Task: estimate the PBEsol ΔSCF on HSE06 geometries result for a Si atom (bonded to 3 Si at 2.39 to 2.44 Å; 0.0 Å from the defect's centre; 0.2 Å into the Si from the Si/SiO2 interface at the channel's upper face) at a Si dangling bond (backed by three Si) (charge -1; 0.2 Å into the Si from the Si/SiO2 interface at the channel's upper face) in a stack of HfO$_{2}$/SiO$_{2}$/Si(001) (remark: atoms' shifts narrowly missed their lab check; one small model of the interface; the frozen core made Si's shifts 12% too large in test molecules).
Answer: Si 2p BE shift (zero at the mean line inside defect-free Si) -1.04 eV, Si 2p core-level shift in the initial-state approximation, relative to the average for atoms inside the silicon in the absence of the defect -1.00 eV and core-hole relaxation contribution to the Si 2p photoelectron binding-energy shift, with zero at the mean line inside the defect-free silicon -0.04 eV

Q: What does DFT (r2SCAN) give for an O atom (bonded to 2 Ga and 1 Zn; 3.44 Å from the defect) at interstitial H (charge +1; as a hydroxyl; nearest metals Zn at 2.3 Å, In at 2.7 Å, In at 2.7 Å, In at 2.8 Å and Zn at 3.0 Å) in amorphous phase of InGaZnO$_{4}$ (3 K/ps quench) (remark: not checked against measurements; a learned potential made the glass; without the cell's charged background, about 0.2 eV higher per unit of positive charge; with the core hole its sign may differ)?
A: The initial-state O 1s core-level binding energy shift relative to the O average in the defect-free film is 0.33 eV and the initial-state contribution to the O 1s binding energy shift, referenced to the same atom with no defect present is 0.47 eV.

Q: What does B2GP-PLYP-D3(BJ)//ωB97X-D3(BJ) give for the gas-phase dissociative ionization e⁻ + CoO(OH) → CoO⁺ + OH + 2 e⁻ (remark: not checked against measurements)?
A: The thermodynamic threshold energy at 0 K is 12.65 eV.

Q: What does rev-vdW-DF2//r2SCAN+rVV10 give for the removal of one surface atom as AlCl3(g) on AlN(10-10), with one OH on each top Al and one H on each top N, after adsorbing 6.5 HCl per nm² (0.93 nm² cell) (remark: not checked against measurements; a rebuilt layer, which a real surface needn't reach; an upper bound; the starting surface has a lower form)?
A: The ΔE$_{removal}$ at the most favorable site found, with any ligands drawn from the surface is 5.02 eV.

Task: estimate the r2SCAN on HSE06 geometries result for the ($\mathrm{Cu_{i}}$ + $\mathrm{N_{O}}$) complex in alpha-quartz SiO$_{2}$ (#154) (charge -1, spin 1/2, about C1 symmetry, nucleus: Si with 4 O at 1.65 to 1.74 Å and 1 Cu at 2.31 Å, 2.31 Å from the atom with the most spin) (remark: this charge is never the stable one; the isotropic part lacks core polarization).
Answer: isotropic part of the ²⁹Si hyperfine tensor -348 MHz and anisotropic HF interaction constant b for ²⁹Si (defined by A∥ = a + 2b) -23.2 MHz

Q: What does TASK on r2SCAN+rVV10 geometries give for 2H-WSe2 (P63/mmc) with V on 3.12% of the W sites (5.0×10²⁰ cm⁻³) (bulk layered crystal, periodic array of neutral dopants, at the undoped r2SCAN+rVV10 lattice, no spin-orbit coupling) (remark: not checked against measurements)?
A: The energy shift of the top of the valence band on doping, with the cores of the host atoms lined up is 0.077 eV, the unfolded spectral weight of the valence band maximum is 95 %, the V-projected weight of the valence-band edge is 7.8 %, the ΔE$_{C}$ on doping (host-core aligned) is 0.023 eV, the unfolded weight at the conduction band edge E$_{c}$ is 99 % and the proportion of the CBM wavefunction residing on V is 4.5 %.

Q: What does DFT (LDA) give for polar orthorhombic HfO$_{2}$ with both Si substitution (3.12% of cation sites) and uncompensated O-site vacancies (1.56% of O sites) (stress-free, one quasi-random Hf31SiO63 cell) (remark: not checked against measurements)?
A: The mean strain-clamped static permittivity, electronic plus ionic is 21.5, the average high-frequency dielectric constant ε$_{∞}$ is 5.42, the low-frequency dielectric constant along [100], the long axis, at constant strain is 19.1, the ε$_{b}$ at fixed strain (static) is 23.6 and the ε$_{cc}$(0) at fixed strain, c being the polar axis is 21.9.

Task: estimate the hybrid DFT (HSE06) result for polar orthorhombic (Pca21) ZrO2 with N on 1.56% of the anion sites and F on 1.56% of the anion sites (stress-free, Zr32O62NF cell).
Answer: mean strain-clamped static permittivity, electronic plus ionic 24.5, low-frequency dielectric constant along [100], the long axis, at constant strain 20.9, ε$_{b}$ at fixed strain (static) 26.1 and ε$_{cc}$(0) at fixed strain, c being the polar axis 26.4

Q: What does rev-vdW-DF2//r2SCAN+rVV10 give for isopropoxodimethylaluminium adsorbed on a full inhibitor layer of butanethiol (bound by BuSH → C4H9S* + ½ H2; 5.7 per nm²), less one molecule per cell, on clean (0001) facet of Ru (1.57 nm² cell) (remark: not checked against measurements)?
A: The molecular ΔE$_{ads}$ (negative for binding) is -0.50 eV.

Q: What does CCSD(T)//ωB97X-D3(BJ) give for the gas-phase addition reaction of OsO$_{4}$ with BH$_{3}$ giving OsH(O)$_{3}$(BH$_{2}$O) (remark: not checked against measurements; DFT didn't confirm the whole path; its basis overbinds saddles with such heavy atoms, so the barrier is probably too low)?
A: The relative enthalpy ΔH of the singlet TS in step 2 of 2 at 298 K (separated reactants as zero) is -12.5 kJ/mol.

Q: What does DFT (r2SCAN) give for monoclinic Hf$_{0.5}$Zr$_{0.5}$O$_{2}$ (P21/c) alloyed with Ti at 25% of the metal sites (stress-free, one quasi-random Hf12Zr12Ti8O64 cell)?
A: The mean strain-clamped static permittivity, electronic plus ionic is 23.4, the lowest principal static dielectric constant at constant strain is 17.4, the ε$_{2}$^S (static, ε$_{1}$^S ≤ ε$_{2}$^S ≤ ε$_{3}$^S, principal values) is 23.7 and the ε$_{max}$^S (static, largest principal value) is 29.0.

Task: estimate the r2SCAN+rVV10 on rescaled rev-vdW-DF2 geometries result for Hf in place of one Al atom in the top plane of the Al-terminated θ-CuAl2(001) surface (remark: the same calculation in rev-vdW-DF2 missed its lab check on pure metals; run without spin, though it may be magnetic).
Answer: E$_{sub}$ (Hf replacing Al, solid Hf and Al as references) 0.13 eV and segregation energy ΔE$_{seg}$ referenced to a like site 4.7 Å beneath the surface (negative values favour this site) 0.53 eV

Q: What does ωB97M-V/SMD//B3LYP-D4 with no outer waters give for [ReO$_{2}$F$_{3}$(H$_{2}$O)]⁰(aq) (distorted octahedral, singlet)?
A: The lowest Re–F Wiberg bond index is 0.50, the largest Re–F Wiberg bond order is 0.62, the lowest Re–oxo Wiberg bond index is 1.74, the largest Re=O Wiberg bond index is 1.79 and the Re–OH2 Wiberg bond index is 0.23.

Q: What does PBE0-D3(BJ)/SMD//B3LYP-D4 with no outer waters give for the aqueous conversion of [In(CHN4)(H2O)5]²⁺ (octahedral, singlet, ligand bound by 1 ring N) to [In(CH2N4)(OH)(H2O)4]²⁺ (octahedral, singlet, ligand bound by 1 ring N, protonated at ring N) (balanced by liquid water; ligand, in any protonation state: tetrazolate) (remark: not checked against measurements)?
A: The standard Gibbs energy difference (products − reactants) at 25 °C is 7.4 kJ/mol.

Q: What does r2SCAN ΔSCF on r2SCAN+rVV10 geometries give for a surface Ir atom (bonded to 9 Ir, and to Si of the adsorbate; 0.1 Å above the adsorbate-free surface's top heavy atom; one of 3 alike) beside reacted SiCl2 (split into ClSi (on Ir) and Cl (on Ir)) on uncovered (111) face of iridium (coverage 0.98 per nm²) (remark: its lab check passed, but had no case like this; other products may be lower)?
A: The Ir 4f7/2 BE (vs. E$_{F}$, one-point calibration to experiment) is 60.40 eV, the Ir 4f7/2 core-level shift with respect to the substrate line is -0.41 eV, the initial-state Ir 4f7/2 chemical shift referenced to the substrate signal is -0.52 eV and the final-state (screening) contribution to the Ir 4f7/2 binding energy shift from the substrate line is 0.11 eV.

Task: estimate the r2SCAN molecular dynamics result for one impact of a neutral 15 eV He atom on bare W(100) (incident along the normal, on a line that passes 0.53 Å from W at the top and 1.73 Å from W 1.5 Å below the top, slab at 0 K, depths below the host's highest atom, negative above it) (remark: one trajectory, not a mean).
Answer: slab kinetic energy at 72.1 fs 0.28 eV

Task: estimate the ωB97M-V//ωB97X-D3(BJ) result for CF$_{3}$CH=CHF → CHFCHCF$_{2}$ + F (gas phase) (parent molecule: (E)-1,3,3,3-tetrafluoropropene) (remark: not checked against measurements).
Answer: bond cleavage energy at 0 K 4.97 eV

Q: What does r2SCAN+rVV10 give for the reaction Si-N + H2O → Si-OH + H-N of one molecule with one Si-N bond in amorphous SiOCN containing 11 atomic percent hydrogen (modeled as Si$_{40}$O$_{40}$N$_{18}$C$_{10}$H$_{14}$) (at one 1.76 Å bond picked as typical, with the attacked Si bonded to 2 O and 2 N, and the leaving N to 3 Si at angles of 119° and 124° to the bond) (remark: this method missed its lab check on reaction energies; the glass is a bond-switching model; includes a lasting rearrangement of the glass)?
A: The Gibbs energy of reaction Δ$_{r}$G (25 °C, all partial pressures 1 bar) is 0.90 eV, the Gibbs energy of reaction Δ$_{r}$G (400 °C, all partial pressures 1 bar) is 1.55 eV and the Gibbs energy of reaction Δ$_{r}$G (900 °C, all partial pressures 1 bar) is 2.38 eV.

Task: estimate the ωB97M-V/SMD//B3LYP-D4 result for the Si-C hydrolysis step in acidic wet etching of low-k OSG (modeled by the SiF$_{3}$-CH$_{3}$ cluster) with aqueous H$_{3}$O⁺ (3 further explicit waters, etchant at 1 mol/L, associative path) (remark: this method missed its lab check; the change with temperature is unreliable; probably too high, as the hydronium must stay beside the bond).
Answer: effective activation Gibbs energy at 80 °C (maximum rise above the lowest preceding minimum, reactants included) 196.9 kJ/mol, lg(k/s⁻¹) per bond from Eyring theory at 80 °C and c(etchant) = 1 mol/L -16.3, effective activation Gibbs energy at 160 °C (maximum rise above the lowest preceding minimum, reactants included) 213.9 kJ/mol and lg(k/s⁻¹) per bond from Eyring theory at 160 °C and c(etchant) = 1 mol/L -12.8

Task: estimate the LAK on r2SCAN geometries result for an O atom (bonded to 1 In and 2 Ga; 2.56 Å from the defect) at an O vacancy holding one H (charge -1; as H on metal; the missing O was bonded to 3 In; nearest metals In at 1.6 Å, In at 2.1 Å, Ga at 3.1 Å, In at 3.5 Å and In at 3.6 Å) in indium gallium oxide (amorphous, 1 In per 1 Ga) (remark: such values missed their lab check; a learned potential made the glass; it may ionize in a larger cell; metals trap two of the electrons, and in HSE06 such forms are almost never as stable as charge +1).
Answer: electric quadrupole coupling constant C_Q of the O-17 nucleus 5.94 MHz

Task: estimate the harmonic transition-state theory on RPBE//rev-vdW-DF2 result for the elementary step CCCHCC* → CHCC* + C2* on RhAl(110) with mixed Al/Rh termination.
Answer: log₁₀ of the forward rate constant k$_{f}$ (s⁻¹) at 200 °C -8.3, log₁₀ of the forward rate constant k$_{f}$ (s⁻¹) at 300 °C -4.6, log₁₀ of the forward rate constant k$_{f}$ (s⁻¹) at 400 °C -2.1 and log10(k$_{rev}$/s⁻¹) at 300 °C, per site at unit coverages 3.3

Q: What does rev-vdW-DF2 give for antiparallel bilayer HfS$_{2}$ sliding from AbC AcB to AbC BaC stacking (at +2% biaxial strain, sites lettered from the bottom, anions in capitals) (remark: the same calculation in r2SCAN+rVV10 missed its lab check; sensitive to the choice of valence shells)?
A: The domain wall width w$_{shear}$ (FK model) is 4.68 nm.

Q: What does r2SCAN+rVV10 give for RuCp2 adsorbed on bare θ-TaN(0001), ending in Ta (coverage 1.12 per nm², intact) (remark: the program warned about an electronic state; partly dissociated, with a bond stretched by over 18%; the surface is metastable, as it has a lower form)?
A: The total Bader charge summed over the adsorbate atoms, net of nuclear charge is -2.55 e and the adsorbate-induced work-function shift, Δφ is -1.66 eV.

Task: estimate the DFT (r2SCAN) result for the C11b WSi$_{2}$ (213) twin boundary.
Answer: minimum Si-Si distance 2.54 Å, d$_{min}$(Si-W) 2.53 Å and minimum W-W distance 2.81 Å